DFT results

## PbAtI (space group Cm)
LDA results
energy of formation: -0.83 eV/atom

## Ba2 Nb1 O4 (space group I4/mmm, no. 139)
r2SCAN results
energy of formation: -3.02 eV/atom

## Cl7 I1 K4 (space group P1, no. 1)
MS0 results
remark: doubtful: it includes the strain energy of another functional's geometry
energy of formation: -1.35 eV/atom

## Mo2 Rh1 V1 (space group P4/mmm, no. 123)
PET-OMat-S (machine-learned potential) results
energy of formation: 0.00 eV/atom

## Ag2 In4 Zr1 (space group P4/mmm, no. 123)
r2SCAN results
energy of formation: -0.19 eV/atom

## H6 Na2 O6 Pt1 (space group P-3, no. 147)
rVV10 results
energy of formation: -1.20 eV/atom

## La2SnTe (space group R-3m)
PET-OMat-S (machine-learned potential) results
energy of formation: -1.20 eV/atom

## Cd3Sn3Bi2AsSb3 (space group Cm)
PET-OMAD-S (machine-learned potential) results
energy of formation: 0.06 eV/atom

## Cd6 Te7 Zn1 (space group R3m, no. 160)
PBEsol results
energy of formation: -0.38 eV/atom

## In5P4Sb (space group Cm)
r2SCAN results
energy of formation: -0.32 eV/atom

## beta1-trinickel silicide
PET-OMat-S (machine-learned potential) results
energy of formation: -0.45 eV/atom
measured: formation enthalpy = -149 kJ/mol (298 K)

## Cs3 O4 Re1 (space group I-42m, no. 121)
PBEsol results
energy of formation: -1.67 eV/atom

## C1 Si2 Sn1 (space group Fmm2, no. 42)
HSE06 results
energy of formation: 0.42 eV/atom

## Br5 Fr1 K4 (space group Immm, no. 71)
PBEsol results
energy of formation: -1.83 eV/atom

## Cu2ZnZrSe4 (space group I-4)
PBEsol results
energy of formation: -0.59 eV/atom

## Ag1 O1 Sc1 Se1 (space group P4/nmm, no. 129)
rMS-RPBEl results
remark: doubtful: it includes the strain energy of another functional's geometry
energy of formation: -1.68 eV/atom

## As1 Cu1 S1 Si1 (space group R3m, no. 160)
r2SCAN results
energy of formation: -0.37 eV/atom

## Ca1 Ga2 P4 Si1 (space group I-42m, no. 121)
r2SCAN results
energy of formation: -0.51 eV/atom

## H6 K2 Zr1 (space group P-62m, no. 189)
RPA@r²SCAN results
energy of formation: -0.38 eV/atom

## Zn6S3Se2Te (space group P3m1)
r2SCAN results
energy of formation: -0.83 eV/atom

## Cl2 H2 K1 Na3 O2 (space group Pm, no. 6)
HSE06 results
remark: doubtful: it includes the strain energy of another functional's geometry
energy of formation: -1.58 eV/atom

## Mg1 Mn5 S1 Se5 (space group Cm, no. 8)
SevenNet-0 (machine-learned potential) results
remark: not the ground state
energy of formation: -0.50 eV/atom

## Si9 Sn7 (space group R3m, no. 160)
PET-OMAD-S (machine-learned potential) results
energy of formation: 0.16 eV/atom

## Bi1 In1 Sb2 Te6 (space group Imm2, no. 44)
SevenNet-l3i5 (machine-learned potential) results
energy of formation: -0.11 eV/atom